Simulation summary

formula	space group	case	method	remark	result	experimental value
W6HgO18	P6	temperature: 300	Boltzmann equation in the hybrid HSE06	-	average κL at 300 K (HSE06, BTE) 5.00 W/m-K; lowest directional lattice thermal conductivity at 300 K from the Boltzmann transport equation with HSE06 3.13 W/m-K; κph anisotropy ratio (max/min, 300 K, HSE06-BTE) 2.79; mean ratio of phonon linewidth to phonon frequency at 300 K from the Boltzmann equation with HSE06 force constants 1.66 %; coherence fraction κC/κL at 300 K (HSE06, BTE) 9.68 %	-
NiMgO2	R-3m	temperature: 300	Boltzmann equation in the hybrid HSE06	without scattering by spins	average κL at 300 K (HSE06, BTE) 23.98 W/m-K; lowest principal lattice thermal conductivity κ_lat at T = 300 K with the HSE06 hybrid functional 20.8 W/m-K; κph anisotropy ratio (max/min, 300 K, HSE06-BTE) 1.23	-
Hf7CeO16	P2	temperature: 300	Boltzmann equation in the hybrid HSE06	-	average κL at 300 K (HSE06, BTE) 7.17 W/m-K; lowest directional lattice thermal conductivity at 300 K from the Boltzmann transport equation with HSE06 4.63 W/m-K; κph anisotropy ratio (max/min, 300 K, HSE06-BTE) 1.84; mean ratio of phonon linewidth to phonon frequency at 300 K from the Boltzmann equation with HSE06 force constants 1.64 %; coherence fraction κC/κL at 300 K (HSE06, BTE) 7.59 %	-
Be4ZnTe5	I-4m2	temperature: 300	Boltzmann equation in the hybrid HSE06	-	average κL at 300 K (HSE06, BTE) 25.96 W/m-K; lowest directional lattice thermal conductivity at 300 K from the Boltzmann transport equation with HSE06 15.33 W/m-K; κph anisotropy ratio (max/min, 300 K, HSE06-BTE) 2.04; mean ratio of phonon linewidth to phonon frequency at 300 K from the Boltzmann equation with HSE06 force constants 0.40 %; coherence fraction κC/κL at 300 K (HSE06, BTE) 1.00 %	-
V3Mg4AgO12	I-42d	temperature: 300	Boltzmann equation in the hybrid HSE06	-	average κL at 300 K (HSE06, BTE) 2.66 W/m-K; lowest directional lattice thermal conductivity at 300 K from the Boltzmann transport equation with HSE06 2.10 W/m-K; κph anisotropy ratio (max/min, 300 K, HSE06-BTE) 1.40; average frequency-normalised phonon broadening at 300 K at the HSE06 level 2.7 %; coherence fraction κC/κL at 300 K (HSE06, BTE) 30.40 %	-
Al4InN5	Cmc2_1	temperature: 300, grain: 20	Boltzmann equation in the hybrid HSE06	-	average κL at 300 K (HSE06, BTE) 66.87 W/m-K; lowest directional lattice thermal conductivity at 300 K from the Boltzmann transport equation with HSE06 50.46 W/m-K; κph anisotropy ratio (max/min, 300 K, HSE06-BTE) 1.58; mean ratio of phonon linewidth to phonon frequency at 300 K from the Boltzmann equation with HSE06 force constants 0.30 %; coherence fraction κC/κL at 300 K (HSE06, BTE) 0.00 %; average lattice thermal conductivity at 300 K for a grain size of 20 nm (HSE06) 10.3 W/m-K	-
Ag3CuMg4Sb4	Cc	temperature: 300	Boltzmann equation in the hybrid HSE06	k-mesh untested	average κL at 300 K (HSE06, BTE) 0.68 W/m-K; lowest directional lattice thermal conductivity at 300 K from the Boltzmann transport equation with HSE06 0.67 W/m-K; κph anisotropy ratio (max/min, 300 K, HSE06-BTE) 1.03	-
wurtzite aluminum nitride	-	temperature: 300	Boltzmann equation in the hybrid HSE06	-	average κL at 300 K (HSE06, BTE) 333.15 W/m-K; lowest directional lattice thermal conductivity at 300 K from the Boltzmann transport equation with HSE06 312.25 W/m-K; κph anisotropy ratio (max/min, 300 K, HSE06-BTE) 1.10; mean ratio of phonon linewidth to phonon frequency at 300 K from the Boltzmann equation with HSE06 force constants 0.20 %; coherence fraction κC/κL at 300 K (HSE06, BTE) 0.00 %	thermal conductivity = 170 W/(m K) (packaging ceramic)
molybdenum trioxide	P6_3/m	temperature: 300	Boltzmann equation in the hybrid HSE06	-	average κL at 300 K (HSE06, BTE) 3.73 W/m-K; lowest principal lattice thermal conductivity κ_lat at T = 300 K with the HSE06 hybrid functional 1.53 W/m-K; ratio of the largest to the smallest principal lattice thermal conductivity at 300 K calculated with the HSE06 hybrid functional 5.3; average frequency-normalised phonon broadening at 300 K at the HSE06 level 2.4 %; coherence fraction κC/κL at 300 K (HSE06, BTE) 6.69 %	-
alpha-copper indium diselenide	-	temperature: 300	Boltzmann equation in the hybrid HSE06	-	average κL at 300 K (HSE06, BTE) 6.75 W/m-K; lowest directional lattice thermal conductivity at 300 K from the Boltzmann transport equation with HSE06 6.52 W/m-K; κph anisotropy ratio (max/min, 300 K, HSE06-BTE) 1.11; average frequency-normalised phonon broadening at 300 K at the HSE06 level 3.1 %; coherence fraction κC/κL at 300 K (HSE06, BTE) 1.87 %	thermal conductivity = 0.086 W/(cm K), or 8.6 W/(m K) (chalcopyrite)
MnMgO2	R-3m	temperature: 300, grain: 20	Boltzmann equation in the hybrid HSE06	without scattering by spins	average κL at 300 K (HSE06, BTE) 11.80 W/m-K; lowest directional lattice thermal conductivity at 300 K from the Boltzmann transport equation with HSE06 10.89 W/m-K; κph anisotropy ratio (max/min, 300 K, HSE06-BTE) 1.13; average lattice thermal conductivity at 300 K for a grain size of 20 nm (HSE06) 5.7 W/m-K	-
BiNiO3	P-1	temperature: 300	Boltzmann equation in the hybrid HSE06	without scattering by spins	average κL at 300 K (HSE06, BTE) 2.29 W/m-K; lowest directional lattice thermal conductivity at 300 K from the Boltzmann transport equation with HSE06 1.82 W/m-K; κph anisotropy ratio (max/min, 300 K, HSE06-BTE) 1.56	-
V2TaO6	P4_1	temperature: 300	Boltzmann equation in the hybrid HSE06	without scattering by spins	average κL at 300 K (HSE06, BTE) 4.92 W/m-K; lowest directional lattice thermal conductivity at 300 K from the Boltzmann transport equation with HSE06 4.77 W/m-K; κph anisotropy ratio (max/min, 300 K, HSE06-BTE) 1.09	-
SnCo2Ti2Te	P-4m2	temperature: 300	Boltzmann equation in the hybrid HSE06	-	average κL at 300 K (HSE06, BTE) 20.80 W/m-K; lowest directional lattice thermal conductivity at 300 K from the Boltzmann transport equation with HSE06 19.54 W/m-K; κph anisotropy ratio (max/min, 300 K, HSE06-BTE) 1.10; mean ratio of phonon linewidth to phonon frequency at 300 K from the Boltzmann equation with HSE06 force constants 0.41 %; coherence fraction κC/κL at 300 K (HSE06, BTE) 0.53 %	-
Mo2SrO7	P2_1/c	temperature: 300	Boltzmann equation in the hybrid HSE06	-	average κL at 300 K (HSE06, BTE) 0.66 W/m-K; lowest directional lattice thermal conductivity at 300 K from the Boltzmann transport equation with HSE06 0.58 W/m-K; κph anisotropy ratio (max/min, 300 K, HSE06-BTE) 1.34; mean ratio of phonon linewidth to phonon frequency at 300 K from the Boltzmann equation with HSE06 force constants 7.75 %; coherence fraction κC/κL at 300 K (HSE06, BTE) 58.22 %	-
MgBeS2	I-42d	temperature: 300	Boltzmann equation in the hybrid HSE06	-	average κL at 300 K (HSE06, BTE) 24.61 W/m-K; lowest principal lattice thermal conductivity κ_lat at T = 300 K with the HSE06 hybrid functional 21.7 W/m-K; κph anisotropy ratio (max/min, 300 K, HSE06-BTE) 1.20; mean ratio of phonon linewidth to phonon frequency at 300 K from the Boltzmann equation with HSE06 force constants 0.58 %; coherence fraction κC/κL at 300 K (HSE06, BTE) 1.01 %	-
Li2BaGa2O2N2	P42/m	temperature: 300	Boltzmann equation in the hybrid HSE06	-	average κL at 300 K (HSE06, BTE) 5.00 W/m-K; lowest principal lattice thermal conductivity κ_lat at T = 300 K with the HSE06 hybrid functional 3.02 W/m-K; ratio of the largest to the smallest principal lattice thermal conductivity at 300 K calculated with the HSE06 hybrid functional 3; average frequency-normalised phonon broadening at 300 K at the HSE06 level 1.8 %; coherence fraction κC/κL at 300 K (HSE06, BTE) 6.00 %	-
TlCuCd2Sb2Se4S2	I-42m	temperature: 300	Boltzmann equation in the hybrid HSE06	-	average κL at 300 K (HSE06, BTE) 0.28 W/m-K; lowest directional lattice thermal conductivity at 300 K from the Boltzmann transport equation with HSE06 0.27 W/m-K; κph anisotropy ratio (max/min, 300 K, HSE06-BTE) 1.15; average frequency-normalised phonon broadening at 300 K at the HSE06 level 6.7 %; fraction of the lattice thermal conductivity due to wave-like tunneling at 300 K with the HSE06 hybrid functional 54 %	-
tantalum borate	I4_1/amd	temperature: 300, grain: 20	Boltzmann equation in the hybrid HSE06	-	average κL at 300 K (HSE06, BTE) 48.44 W/m-K; lowest directional lattice thermal conductivity at 300 K from the Boltzmann transport equation with HSE06 44.71 W/m-K; κph anisotropy ratio (max/min, 300 K, HSE06-BTE) 1.25; mean ratio of phonon linewidth to phonon frequency at 300 K from the Boltzmann equation with HSE06 force constants 0.62 %; coherence fraction κC/κL at 300 K (HSE06, BTE) 0.94 %; average lattice thermal conductivity at 300 K for a grain size of 20 nm (HSE06) 9.3 W/m-K	-
gallium antimonate	Cmmm	temperature: 300	Boltzmann equation in the hybrid HSE06	-	average κL at 300 K (HSE06, BTE) 33.28 W/m-K; lowest principal lattice thermal conductivity κ_lat at T = 300 K with the HSE06 hybrid functional 17.9 W/m-K; κph anisotropy ratio (max/min, 300 K, HSE06-BTE) 2.50; mean ratio of phonon linewidth to phonon frequency at 300 K from the Boltzmann equation with HSE06 force constants 0.94 %; coherence fraction κC/κL at 300 K (HSE06, BTE) 0.78 %	-
Re2WHfN6	Amm2	temperature: 300	Boltzmann equation in the hybrid HSE06	k-mesh untested	average κL at 300 K (HSE06, BTE) 52.65 W/m-K; lowest directional lattice thermal conductivity at 300 K from the Boltzmann transport equation with HSE06 25.21 W/m-K; κph anisotropy ratio (max/min, 300 K, HSE06-BTE) 2.65	-
molybdenite (molybdenum disulfide)	P6_3/mmc	temperature: 300	Boltzmann equation in the hybrid HSE06+D3	relaxed again to a volume 8% smaller than its try's	average κL at 300 K (HSE06, BTE) 78.50 W/m-K; lowest directional lattice thermal conductivity at 300 K from the Boltzmann transport equation with HSE06 7.86 W/m-K; κph anisotropy ratio (max/min, 300 K, HSE06-BTE) 14.48; mean ratio of phonon linewidth to phonon frequency at 300 K from the Boltzmann equation with HSE06 force constants 0.15 %; coherence fraction κC/κL at 300 K (HSE06, BTE) 0.09 %	thermal conductivity = 50 W/(m K) (multilayer, approximate)
CoNiAgO4	Pna2_1	temperature: 300	Boltzmann equation in the hybrid HSE06	-	average κL at 300 K (HSE06, BTE) 36.59 W/m-K; lowest directional lattice thermal conductivity at 300 K from the Boltzmann transport equation with HSE06 8.23 W/m-K; κph anisotropy ratio (max/min, 300 K, HSE06-BTE) 6.34; mean ratio of phonon linewidth to phonon frequency at 300 K from the Boltzmann equation with HSE06 force constants 1.41 %; coherence fraction κC/κL at 300 K (HSE06, BTE) 1.04 %	-
corundum (alumina)	-	temperature: 300	Boltzmann equation in the hybrid HSE06	-	average κL at 300 K (HSE06, BTE) 35.72 W/m-K; lowest directional lattice thermal conductivity at 300 K from the Boltzmann transport equation with HSE06 34.53 W/m-K; κph anisotropy ratio (max/min, 300 K, HSE06-BTE) 1.10; mean ratio of phonon linewidth to phonon frequency at 300 K from the Boltzmann equation with HSE06 force constants 0.70 %; coherence fraction κC/κL at 300 K (HSE06, BTE) 2.00 %	thermal conductivity = 36 W/(m K) (corundum (sapphire), 298 K)
V2MgF6	C2/m	temperature: 300	Boltzmann equation in the hybrid HSE06	without scattering by spins	average κL at 300 K (HSE06, BTE) 12.53 W/m-K; lowest principal lattice thermal conductivity κ_lat at T = 300 K with the HSE06 hybrid functional 7.54 W/m-K; ratio of the largest to the smallest principal lattice thermal conductivity at 300 K calculated with the HSE06 hybrid functional 2.5	-
NiRaO3	P6_3/mmc	temperature: 300	Boltzmann equation in the hybrid HSE06	-	average κL at 300 K (HSE06, BTE) 20.78 W/m-K; lowest directional lattice thermal conductivity at 300 K from the Boltzmann transport equation with HSE06 1.75 W/m-K; κph anisotropy ratio (max/min, 300 K, HSE06-BTE) 33.70; mean ratio of phonon linewidth to phonon frequency at 300 K from the Boltzmann equation with HSE06 force constants 1.90 %; coherence fraction κC/κL at 300 K (HSE06, BTE) 1.17 %	-
ZnMgS2	I-42d	temperature: 300	Boltzmann equation in the hybrid HSE06	-	average κL at 300 K (HSE06, BTE) 14.70 W/m-K; lowest principal lattice thermal conductivity κ_lat at T = 300 K with the HSE06 hybrid functional 14.3 W/m-K; κph anisotropy ratio (max/min, 300 K, HSE06-BTE) 1.08; mean ratio of phonon linewidth to phonon frequency at 300 K from the Boltzmann equation with HSE06 force constants 0.97 %; coherence fraction κC/κL at 300 K (HSE06, BTE) 1.35 %	-